DFT results

tetragonal ordered Ga0.5Al0.5Sb in P-4m2, point defect Co_Ga, ordered alloy, elemental reference states for all atomic chemical potentials
functional: DFT-HSE06
remark: a hybrid suits this metal reservoir poorly; not checked against measurements
midgap formation energy: 0.65 eV
ground-state defect charge for EF − EV = Eg/2: -1 e
formation energy E_f of the defect with charge 0 for a Fermi level at the top of the valence band: 1.11 eV
formation energy E_f of the defect with charge -1 for a Fermi level at the top of the valence band: 1.20 eV